formula & space group & method & remark & result \\
\hline
HfSnSi$_{2}$O$_{8}$ & I$\bar{4}$m2 & r²SCAN+rVV10 & - & hole mass (harmonic mean over directions) 2.323 m_e \\
Al$_{2}$In$_{2}$GaP$_{5}$ & Pm & DFT (PBE) & - & hole mass (harmonic mean over directions) 0.242 m_e; energy of mixing from In4GaP5 and Al4GaP5 in the R3m structure 7.541 meV/atom \\
GeBi2Se2Te2 & R3m & rev-vdW-DF2 & doubtful: the gap is so narrow that the bands may be inverted & hole mass (harmonic mean over directions) 0.116 m_e \\
B3P2N & Cmc21 & DFT (PBEsol) & - & hole mass (harmonic mean over directions) 0.569 m_e; shear modulus (Hill average) 198.1 GPa; Young's modulus (Hill average) 454.0 GPa; highest zone-centre vibration of the computed cell 945.5 cm⁻¹; energy of mixing from BN and BP in the P63mc structure 268.2 meV/atom; Poisson's ratio (Hill average) 0.146 \\
Al3GaAs4 & P-43m & mBJ & - & hole mass (harmonic mean over directions) 0.276 m_e \\
Th2Se3S3 & Pm & r²SCAN+D3(BJ) & - & hole mass (harmonic mean over directions) 1.129 m_e; shear modulus (Hill average) 16.88 GPa; Young's modulus (Hill average) 43.10 GPa; energy of mixing from ThSe3 and ThS3 in the P21/m structure 12.65 meV/atom; Poisson's ratio (Hill average) 0.276 \\
Sn$_{2}$BiNbO$_{6}$ & R3 & r²SCAN+rVV10 & - & hole mass (harmonic mean over directions) 0.598 m_e \\
Y$_{2}$Sc$_{2}$AlGaN$_{6}$ & C2 & vdW-DF-C09 & - & hole mass (harmonic mean over directions) 0.430 m_e \\